The band of the Si-O stretch of O bonded to Hf and Si (mixed with the Hf-O stretch of O bonded to Hf and Si; one mode per cell) at the reacting site after the step O-Hf(C5H5)2Cl* + H2O → O-Hf(C5H5)2(OH)* + HCl (earlier: HfCp2Cl2 binds at O-H and loses Cl as HCl) on Q³ α-cristobalite SiO$_2$(101) surface (4.9 SiOH nm⁻²) (1.6 nm² cell) was studied in rev-vdW-DF2 (remark: such values missed their lab check in r2SCAN+rVV10; the product may have lower forms), where its harmonic frequency ω equals 1039 cm⁻¹.